First-principles data

r2SCAN-D4/SMD//B3LYP-D4 predicts that the reaction in which aqueous acid, as H3O⁺, hydrolyzes the Sn–N bond of a SnF3-NHSn(OH)3 cluster mimicking an oxidized tin nitride surface (with 3 extra water molecules treated explicitly, 1 mol L⁻¹ etchant, via hydrolysis) (remark: this method missed its lab check; the change with temperature is unreliable; the metal has fewer neighbors than in many solids, so may react far more easily than its film; the metal may hold too few waters; ωB97M-V's barriers on metals are below measured ones; forms with a further bridge, which can be much lower, were left out) has a log10 of the Eyring rate constant per bond (s⁻¹) at 80 °C and 1 M etchant of -0.8 and a log10 of the Eyring rate constant per bond (s⁻¹) at 160 °C and 1 M etchant of 1.7.
LC-ωPBE-D3(BJ)/SMD//B3LYP-D4 gives the aqueous-phase reaction of OH⁻/N(CH3)4⁺ with the low-k OSG model cluster Si(OSiH3)2(OH)–CH3 that breaks the Si–C bond (3 additional explicit water molecules, 1 M preassociated etchant, associative pathway) (remark: this method missed its lab check; the change with temperature is unreliable; B3LYP-D4 and ωB97M-V disagree, so the saddle may be misplaced) a log10 of the per-bond transition state theory rate in s⁻¹ at 80 °C with 1 M preformed etchant complex of -10.1.
ωB97M-V/C-PCM//B3LYP-D4 predicts that GeH2(SiH3)–SiH3 + H2O (aqueous Ge–Si cleavage, SiGe cluster model) (cluster-continuum, 1 added explicit waters, pure H2O, direct pathway without adduct intermediate) (remark: this method missed its lab check; the change with temperature is unreliable; ωB97M-V's barriers for Ge and SiGe are far above those from measured etch rates) has a log10 of the per-bond transition state theory rate in s⁻¹ at 80 °C in pure H2O of -19.2 and a log10 of the per-bond transition state theory rate in s⁻¹ at 160 °C in pure H2O of -14.4.
LC-ωPBE-D3(BJ)/SMD//B3LYP-D4 gives F⁻ attack on GeF3-H in water with cleavage of the Ge–H bond (explicit solvation by 3 further H2O, 1 mol dm⁻³ etchant, by an associative mechanism) (remark: this method missed its lab check; ωB97M-V's barriers for Ge and SiGe are far above those from measured etch rates) a log10 of the Eyring rate constant per bond (s⁻¹) at 25 °C and 1 M etchant of -4.1.
LC-ωPBE-D3(BJ)/SMD//B3LYP-D4 predicts that the cleavage of the Si–O bond by aqueous OH⁻ in the Si(OH)2F-OSiH3 cluster model of SiO2 (explicit solvation by 4 further H2O, 1 mol dm⁻³ etchant, by an associative mechanism) (remark: this method missed its lab check; the change with temperature is unreliable) has a log10 of the Eyring rate constant per bond (s⁻¹) at 80 °C and 1 M etchant of 3.5.
LC-ωPBE-D3(BJ)/SMD//B3LYP-D4 predicts that the aqueous cleavage of the Si-N bond of SiF3-N(SiH3)2 (a cluster model of silicon nitride) by water (1 further explicit water, in pure water, associative path) (remark: this method missed its lab check; the change with temperature is unreliable; ωB97M-V's Si-N barriers are far below those from measured etch rates) has a log10 of the per-bond transition state theory rate in s⁻¹ at 80 °C in pure H2O of 2.7 and a log10 of the per-bond transition state theory rate in s⁻¹ at 160 °C in pure H2O of 3.0.
LC-ωPBE-D3(BJ)/SMD//B3LYP-D4 predicts that the NH3-facilitated reaction of water with SiH2F-SiH3 (a silicon cluster model) that breaks the Si–Si bond in aqueous solution (explicit solvation by 3 further H2O, 1 mol dm⁻³ etchant, by an associative mechanism) (remark: this method missed its lab check; the change with temperature is unreliable) has a log10 of the Eyring rate constant per bond (s⁻¹) at 80 °C and 1 M etchant of 3.6.
ωB97M-V/C-PCM//B3LYP-D4 gives the aqueous oxidation of the Si-Si bond of SiH-Si under the dimer of a nine-atom cage cut from Si(100) and capped with H (a cluster model of silicon) by peracetic acid (explicit solvation by 3 extra waters, 1 molar etchant, oxidation in more than one elementary step) (remark: this method missed its lab check; the change with temperature is unreliable) a log10 of the Eyring rate constant per bond (s⁻¹) at 80 °C and 1 M etchant of -6.3.